Relaxed structures from a DFT study of the aqueous cleavage of the In-O bond of [In(OH)3-OSi(OH)3]⁻ (a cluster model of a silicate of In) by OH⁻; 3 further explicit waters, hydrolysis

They can include metastable forms and fragments. Learned potentials proposed many of the starting structures.

The products' complex (13 H, 1 In, 11 O and 1 Si atoms, charge -2, singlet), relaxed in B3LYP-D4 in a continuum of water:
26
pbc="F F F"
O 4.52 -1.513 -1.683
Si 3.058 -0.959 -1.156
O 1.968 -2.177 -1.248
O 2.608 0.301 -2.095
O 3.323 -0.512 0.392
In -0.598 0.517 0.336
O 0.469 1.461 -1.313
O 1.13 0.088 1.58
O -2.541 0.624 -0.662
O -0.366 -1.489 -0.441
O -0.944 2.313 1.455
O -4.291 0.057 1.147
O -1.853 -0.594 2.145
H 4.593 -1.762 -2.616
H 1.015 -1.926 -0.953
H 1.749 0.791 -1.796
H 0.678 2.372 -1.058
H 1.255 0.824 2.197
H -2.632 1.501 -1.063
H -1.024 -1.62 -1.138
H -1.761 2.717 1.129
H 2.47 -0.252 0.905
H -3.676 0.358 0.389
H -4.616 0.873 1.556
H -1.728 -1.553 2.071
H -2.807 -0.437 1.921
